Computed values

| Crystal | Case | Method | Remark | Result |
|---|---|---|---|---|
| hydroxylated α-cristobalite SiO2(101) with 4.9 single silanols per nm² | reaction Zn-O-H* + HfCl4 → Zn-O-HfCl3* + HCl (next cycle's ligand exchange; following O-H* + ZnMe2 → O-ZnMe* + CH4 and then O-ZnMe* + H2O → O-Zn(OH)* + CH4; the grafted Zn is bonded to one O and one OH of the surface), surface supercell of 1.63 nm² | HSE06-D3(BJ)//r2SCAN+rVV10 | not checked against measurements | adsorption energy of the reactant before it reacts (negative values mean binding) -2.08 eV; net reaction energy including product desorption, from separated reactants to separated products -0.43 eV; energy of the adsorbed products relative to the separated reactants, before desorption -0.76 eV; desorption energy E_des (gaseous product) 0.32 eV |
| amorphous Si3N4 with surface densities of 4.3 NH2 and 4.3 NH per nm² | RuO4 adsorbed on a full inhibitor layer of butanal (bound by butanal → C4H8O*; 0.9 per nm²), supercell area of 1.16 nm² | rev-vdW-DF2//r2SCAN+rVV10 | not checked against measurements; one patch of a glass that a learned potential made; the slab has a lower form | adsorption energy of the intact molecule, negative when bound -0.62 eV |